ZrO2(-111) (monoclinic, hydroxylated, bridging OH at 4.5 nm⁻²), surface Zr atom (bonded to 6 O, and to N of the adsorbate; 1.5 Å below the adsorbate-free surface's top heavy atom) beside reacted Hf(NEtMe)4 (turned into C12H33HfN4 (with H from the slab, on O and Zr)), adsorption density 0.75 nm⁻²; HSE06 ΔSCF on r2SCAN+rVV10 geometries (remark: its lab check passed, but had no case like this; its calibration, in a metal, may not carry over; other products may be lower; less sure for a transition metal in a compound); Zr 3d5/2 BE (vs. E_vac of the adsorbate-free surface, one-point calibration to experiment) 186.28 eV